Relaxed structures from a DFT study of As on N's site next to Be on Ga's site in GaN (P63mc)

They can include metastable forms, forms that only their symmetry keeps from distorting, and reference structures, such as a clean host or a free molecule. Many lattices were held, and may come from another functional. Learned potentials proposed many of the starting structures, and made any amorphous part.

A supercell with the defect (1 As, 1 Be, 35 Ga and 35 N atoms, net moment 1 μB), relaxed in r2SCAN:
72
Lattice="-7.9599 2.7574 5.1846 7.9599 -2.7574 5.1846 4.7759 8.2721 5.1846" pbc="T T T"
N 0.024 1.815 1.979
Ga -1.589 0.916 2.594
Ga 1.608 0.874 2.639
N -1.634 0.995 4.55
N 3.157 3.672 4.55
N 6.373 -1.808 4.552
N 1.652 0.816 4.603
N 4.793 0.936 4.552
N 0.038 3.618 4.553
N -3.195 3.698 4.555
Ga 4.77 4.575 5.11
Ga 3.16 7.366 5.111
Ga 4.788 -0.9 5.194
Ga 0.044 1.771 5.187
Ga 3.199 1.845 5.195
Ga 6.386 1.83 5.203
Ga -3.22 1.879 5.196
Ga -1.548 4.52 5.192
Ga 1.58 4.599 5.204
N 6.419 7.379 7.019
N 4.791 -0.91 7.14
N 0.002 1.835 7.137
N 3.199 1.848 7.142
N -4.785 4.587 7.149
N -1.575 4.575 7.145
N 4.779 4.557 7.057
N -0.001 7.35 7.139
N 3.156 7.373 7.059
N -3.2 1.849 7.151
N 6.383 1.825 7.151
N 1.599 4.6 7.158
N 7.941 4.62 7.161
Ga 4.801 6.445 7.471
Ga 1.599 0.919 7.746
Ga 0.007 9.193 7.748
Ga 4.781 0.922 7.788
Ga 7.972 0.9 7.789
Ga -1.598 0.959 7.799
Ga -3.181 3.687 7.786
Ga 0.016 3.664 7.792
Ga 3.198 3.684 7.775
Ga 6.361 3.669 7.78
Ga 9.516 3.676 7.808
Ga -4.803 6.419 7.798
Ga -1.559 6.406 7.799
Ga 1.6 6.447 7.77
Ga 7.935 6.465 7.822
N 1.581 0.928 9.693
N 3.169 3.645 9.736
N 6.417 3.582 9.734
N 0.016 3.672 9.746
N 9.514 3.681 9.743
N -1.582 6.416 9.737
N 1.547 6.45 9.735
N -3.186 9.193 9.678
N 0.009 9.189 9.698
As 4.927 6.51 9.754
N 7.911 6.515 9.786
Ga -1.576 10.122 10.282
Ga 0.015 1.834 10.39
Ga 3.156 1.811 10.38
Ga 1.601 4.608 10.378
Ga 7.928 4.642 10.376
Ga -0.039 7.374 10.388
Ga 4.812 4.345 10.477
Ga 2.993 7.497 10.478
Be 6.762 7.57 10.54
N 6.42 7.379 12.228
N 1.59 4.603 12.327
N 4.781 4.538 12.4
N 3.137 7.383 12.401
Ga 4.804 6.449 12.878

A supercell with the defect (1 As, 1 Be, 35 Ga and 35 N atoms, net moment 1 μB), relaxed in HSE06:
72
Lattice="-7.9599 2.7574 5.1846 7.9599 -2.7574 5.1846 4.7759 8.2721 5.1846" pbc="T T T"
N 0.023 1.815 1.978
Ga -1.589 0.917 2.594
Ga 1.608 0.874 2.637
N 6.371 -1.808 4.552
N 1.649 0.818 4.602
N 4.794 0.936 4.552
N -1.635 0.994 4.551
N 0.037 3.619 4.554
N -3.195 3.697 4.555
N 3.158 3.671 4.55
Ga 4.769 4.574 5.11
Ga 3.158 7.367 5.111
Ga 4.787 -0.899 5.194
Ga 0.042 1.771 5.189
Ga 3.2 1.844 5.194
Ga 6.386 1.83 5.202
Ga -3.22 1.879 5.194
Ga -1.548 4.521 5.191
Ga 1.58 4.598 5.202
N 6.418 7.379 7.019
N 4.791 -0.91 7.141
N 0.002 1.835 7.139
N 3.199 1.848 7.143
N -4.785 4.587 7.149
N -1.575 4.575 7.146
N 4.779 4.559 7.059
N -0.001 7.35 7.141
N 3.157 7.372 7.06
N -3.2 1.848 7.152
N 6.383 1.826 7.152
N 1.599 4.6 7.158
N 7.941 4.619 7.161
Ga 4.802 6.446 7.459
Ga 1.599 0.92 7.745
Ga 0.007 9.193 7.747
Ga 4.782 0.922 7.786
Ga 7.972 0.9 7.788
Ga -1.599 0.959 7.799
Ga -3.181 3.686 7.785
Ga 0.016 3.664 7.791
Ga 3.198 3.684 7.774
Ga 6.361 3.669 7.78
Ga 9.515 3.676 7.808
Ga -4.802 6.417 7.799
Ga -1.559 6.405 7.8
Ga 1.6 6.446 7.769
Ga 7.933 6.465 7.82
N 1.582 0.928 9.693
N 3.172 3.646 9.737
N 6.415 3.582 9.735
N 0.017 3.673 9.747
N 9.515 3.682 9.743
N -1.583 6.417 9.738
N 1.55 6.451 9.737
N -3.186 9.193 9.681
N 0.008 9.189 9.698
As 4.927 6.51 9.751
N 7.91 6.513 9.786
Ga -1.575 10.123 10.28
Ga 0.014 1.835 10.387
Ga 3.156 1.811 10.378
Ga 1.602 4.608 10.379
Ga 7.928 4.64 10.377
Ga -0.039 7.373 10.385
Ga 4.813 4.338 10.48
Ga 2.989 7.502 10.481
Be 6.77 7.575 10.544
N 6.418 7.378 12.231
N 1.59 4.603 12.329
N 4.781 4.537 12.4
N 3.137 7.383 12.401
Ga 4.802 6.447 12.879

A supercell with the defect (1 As, 1 Be, 35 Ga and 35 N atoms, net moment 1 μB), relaxed in PBEsol:
72
Lattice="-7.9599 2.7574 5.1846 7.9599 -2.7574 5.1846 4.7759 8.2721 5.1846" pbc="T T T"
N 0.023 1.815 1.978
Ga -1.588 0.915 2.595
Ga 1.607 0.874 2.639
N -1.634 0.994 4.549
N 3.158 3.673 4.549
N 6.373 -1.809 4.551
N 1.652 0.821 4.601
N 4.793 0.936 4.551
N 0.037 3.618 4.553
N -3.195 3.698 4.554
Ga 4.77 4.577 5.11
Ga 3.159 7.365 5.111
Ga 4.789 -0.9 5.195
Ga 0.043 1.771 5.188
Ga 3.201 1.847 5.196
Ga 6.386 1.83 5.203
Ga -3.22 1.878 5.196
Ga -1.549 4.521 5.192
Ga 1.579 4.598 5.203
N 6.417 7.378 7.019
N 4.791 -0.911 7.14
N 0.002 1.835 7.137
N 3.199 1.848 7.142
N -4.786 4.587 7.149
N -1.576 4.574 7.144
N 4.778 4.557 7.057
N -0.001 7.35 7.139
N 3.155 7.372 7.06
N -3.201 1.848 7.151
N 6.382 1.825 7.151
N 1.598 4.599 7.157
N 7.941 4.619 7.161
Ga 4.799 6.444 7.478
Ga 1.598 0.921 7.748
Ga 4.781 0.922 7.787
Ga 7.972 0.9 7.789
Ga -1.599 0.958 7.797
Ga -3.181 3.686 7.785
Ga 0.015 3.664 7.792
Ga 3.197 3.685 7.775
Ga 6.36 3.67 7.781
Ga 9.515 3.675 7.808
Ga -4.802 6.418 7.798
Ga -1.56 6.406 7.798
Ga 1.6 6.446 7.769
Ga 7.933 6.464 7.821
Ga 0.008 9.192 7.75
N 1.581 0.93 9.694
N 3.168 3.645 9.734
N 6.415 3.582 9.733
N 0.016 3.672 9.746
N 9.514 3.68 9.743
N -1.583 6.416 9.736
N 1.547 6.448 9.734
N -3.186 9.193 9.676
N 0.009 9.188 9.699
As 4.951 6.526 9.764
N 7.914 6.512 9.785
Ga -1.577 10.122 10.282
Ga 0.014 1.834 10.39
Ga 3.157 1.812 10.38
Ga 1.601 4.608 10.379
Ga 7.927 4.64 10.376
Ga -0.039 7.373 10.388
Ga 4.809 4.35 10.473
Ga 2.995 7.493 10.475
Be 6.763 7.571 10.542
N 6.422 7.38 12.234
N 1.589 4.602 12.327
N 4.781 4.537 12.398
N 3.136 7.382 12.4
Ga 4.803 6.448 12.876

A supercell with the defect (1 As, 1 Be, 35 Ga and 35 N atoms, net moment 1 μB), relaxed in RPBE:
72
Lattice="-7.9599 2.7574 5.1846 7.9599 -2.7574 5.1846 4.7759 8.2721 5.1846" pbc="T T T"
N 0.025 1.813 1.98
Ga -1.587 0.913 2.596
Ga 1.607 0.87 2.644
N -1.634 0.995 4.549
N 6.371 -1.808 4.552
N 1.653 0.807 4.606
N 4.793 0.937 4.551
N 0.039 3.613 4.554
N -3.196 3.7 4.555
N 3.155 3.673 4.55
Ga 4.77 4.577 5.107
Ga 3.16 7.364 5.108
Ga 4.787 -0.899 5.195
Ga 0.045 1.765 5.187
Ga 3.2 1.846 5.196
Ga 6.387 1.829 5.205
Ga -3.222 1.878 5.198
Ga -1.547 4.518 5.192
Ga 1.577 4.6 5.205
N 6.419 7.379 7.016
N 4.792 -0.91 7.14
N 0.001 1.834 7.136
N 3.199 1.849 7.143
N -1.575 4.574 7.145
N 4.778 4.557 7.057
N -0.001 7.349 7.139
N 3.155 7.371 7.059
N -3.203 1.847 7.153
N 6.383 1.825 7.153
N -4.788 4.587 7.15
N 1.597 4.6 7.159
N 7.941 4.622 7.162
Ga 4.799 6.444 7.479
Ga 1.598 0.919 7.744
Ga 0.007 9.193 7.747
Ga 4.781 0.922 7.788
Ga 7.972 0.899 7.79
Ga -1.599 0.959 7.797
Ga -3.182 3.687 7.785
Ga 0.015 3.662 7.793
Ga 3.197 3.686 7.776
Ga 6.359 3.671 7.781
Ga 9.514 3.675 7.808
Ga -4.804 6.419 7.798
Ga -1.559 6.405 7.798
Ga 1.601 6.446 7.77
Ga 7.93 6.466 7.826
N 1.58 0.93 9.69
N 3.169 3.649 9.734
N 6.417 3.581 9.733
N 0.017 3.671 9.747
N 9.51 3.682 9.745
N -1.581 6.415 9.737
N 1.549 6.448 9.733
N -3.186 9.193 9.671
N 0.009 9.188 9.695
As 4.962 6.531 9.766
N 7.902 6.519 9.79
Ga -1.578 10.122 10.278
Ga 0.014 1.833 10.392
Ga 3.155 1.813 10.381
Ga 1.602 4.609 10.379
Ga 7.924 4.645 10.376
Ga -0.038 7.374 10.389
Ga 4.81 4.353 10.473
Ga 2.999 7.491 10.475
Be 6.765 7.572 10.543
N 6.422 7.38 12.22
N 1.588 4.604 12.327
N 4.781 4.538 12.4
N 3.137 7.381 12.402
Ga 4.805 6.449 12.868
